r2SCAN+rVV10 gives Y6PtTe5 (C2/m) a B0 of 53 GPa. r2SCAN+rVV10 predicts that BiSb2Te3 (P-3m1) has a B0 of 33 GPa. DFT-r2SCAN predicts that Hf4SbAs2P (P-6m2) has a B0 of 131 GPa. DFT-r2SCAN predicts that Zr6AuBi (Pm-3) has a B0 of 112 GPa. r2SCAN+rVV10 gives C3H10CuO8 (P-1) a B0 of 29 GPa. r2SCAN+U gives BaSrMn2O5 (P4/mmm) a B0 of 132 GPa. DFT-r2SCAN gives Ca2InSbO6 (C2/m) a B0 of 159 GPa. DFT-r2SCAN predicts that Rh4CuAl3 (Pmmm) has a B0 of 214 GPa. DFT-r2SCAN predicts that La2Ir2In (C2/c) has a B0 of 93 GPa. DFT-r2SCAN gives NbV4Ga (Cmmm) a B0 of 124 GPa. DFT-r2SCAN predicts that Mg8Ir2In (C2/m) has a B0 of 47 GPa. DFT-r2SCAN gives Ag2Cu2TiS4 (I-42m) a B0 of 64 GPa. DFT-r2SCAN predicts that Ag2SnGeS4 (Pmn21) has a B0 of 44 GPa. r2SCAN+rVV10 predicts that C28H20Cl6FeN4 (P-1) has a B0 of 13 GPa. DFT-r2SCAN predicts that BaZnTe2O7 (Ama2) has a B0 of 88 GPa. DFT-r2SCAN predicts that La2YIr2 (P4/mbm) has a B0 of 79 GPa. r2SCAN+rVV10 gives tantalum(V) fluoride (TaF5) (C2/m) a B0 of 20 GPa. DFT-r2SCAN predicts that K3Na3Nb8O15(PO4)5 (R32) has a B0 of 104 GPa. DFT-r2SCAN predicts that cubic UNi2Sn has a B0 of 134 GPa. r2SCAN+U gives BiFePtO6 (P-31c) a B0 of 142 GPa. DFT-r2SCAN gives LiEuAs (Pnma) a B0 of 43 GPa. DFT-r2SCAN gives EuIr2Ge2 (I4/mmm) a B0 of 125 GPa. DFT-r2SCAN gives CuCrTiSe4 (Imma) a B0 of 80 GPa. DFT-r2SCAN predicts that Y3Mg2Pd3In (Amm2) has a B0 of 82 GPa.